A neutral vacant Ca site in Ca2Au4AgAl3 in P-4m2, no. 115 (simulation box of 30 atoms) was studied in r2SCAN, where its density of states within about 0.4 eV of the Fermi energy equals 0.396 states/eV per atom.